Task: estimate the PBE result for SnHfSi2O8 [Pmmm, No. 47].
Answer: effective mass of electrons 0.32 m₀

Q: What does GLLB-SC give for CdZnSSe [P3m1, No. 156] ((11-20) in-plane biaxial strain of -1.5%)?
A: The effective mass of electrons is 0.14 m₀.

Task: estimate the PBE result for NaBa4Sb3O [I4/mcm, No. 140].
Answer: effective mass of electrons 0.49 m₀

Q: What does PBE+D3(BJ) give for MgCdZnSe3 [P3m1, No. 156]?
A: The effective mass of electrons is 0.11 m₀.

Task: estimate the PBE result for Ca2AuN [Fm-3m, No. 225] (under an applied pressure of 7.5 GPa) (remark: doubtful: the gap is so narrow that the bands may be inverted).
Answer: effective mass of electrons 0.13 m₀

Task: estimate the LDA result for CdCl2-type nickelous chloride (remark: doubtful).
Answer: effective mass of electrons 1.06 m₀

Task: estimate the LDA result for SnGe3O8 [C2/m] (+1% uniaxial strain along [001], other dimensions held).
Answer: effective mass of electrons 0.22 m₀

Q: What does PBE+D3(BJ) give for SnCdO2 [P4mm]?
A: The effective mass of electrons is 0.36 m₀.

Q: What does PW91 give for a 2D sheet of ordered ZrS0.5Se1.5?
A: The effective mass of electrons is 0.33 m₀.

Task: estimate the PBE result for KLaPdO3 [C2/m, No. 12] ((010) in-plane biaxial strain of +1.6%) (remark: doubtful).
Answer: effective mass of electrons 0.45 m₀

Task: estimate the PBE result for YSc2Ga3N6 [Cm] (on the lattice of YSc2In3N6).
Answer: effective mass of electrons 0.21 m₀

Q: What does PBE give for monoclinic zinc tungsten oxide ((100) in-plane biaxial strain of +2%)?
A: The effective mass of electrons is 1.33 m₀.